1. Ta3Nb3Pb2 (R32), +2.4% biaxial strain in the (0001) plane, other dimensions held: PBE mean distance to the nearest neighbour 2.814 Å, shortest distance from Pb to its first shell of neighbours 3.046 Å, longest distance from Pb to its first shell of neighbours 3.072 Å